r²SCAN on HSE06 geometries predicts that a Si atom occupying a Ga lattice site adjacent to a Ca atom occupying a Ga lattice site in beta-gallium oxide (charge +1, spin 1/2, on the Ga site with 4 O at a mean 1.84 Å and the Ga site with 6 O at a mean 2.00 Å, about C1 symmetry, nucleus: Ca with 6 O at 2.18 to 2.32 Å, part of the defect, 2.32 Å from the atom with the most spin) has a calcium-43 NQCC of -2.94 MHz and an atomic spin population (Voronoi partitioning) of -0.003 electrons.